Calculated properties

crystal, space group, case, theory, remark, result
added Mg atom in a-Y₂O₃, -, "for q = 0, averaged over cells with only the lowest-energy site of each counted", DFT-r2SCAN, this method missed its lab check; a learned potential made the glass; charge or spin leaves the guest in some cells, NN distance around Mg 1.96 Å
ZnS, F-43m, "substitutional Mg on the Zn site at the S-core 30° Shockley partial, Burgers vector 1/6⟨112⟩, line along ⟨110⟩, glide plane (111), core structure: glide set, unreconstructed, one defect per 15.2 Å of line", DFT-r2SCAN, -, "d_NN(Mg), bulk, q = 0 2.42 Å; Löwdin partial charge of Mg in the bulk for the 0 charge state 1.45 e; bulk defect relaxation volume (q = 0) 5.9 Å^3"